Calculated properties

## CaP<sub>2</sub>O<sub>6</sub> (C2/m)
r2SCAN results
electronic part of the relative permittivity (ε<sub>el</sub>): 2.29
lowest optical phonon frequency ω<sub>opt</sub>(Γ): -94 cm-1
highest zone-centre vibrational frequency including the LO shift: 1390 cm-1

## NiAs-type TiS
r2SCAN+rVV10 results
integrated solar absorptance A<sub>sol</sub> of an optically flat surface: 41 %
LSPR quality factor −ε′/ε″ (λ = 633 nm): 0.20
633 nm reflectivity: 56 %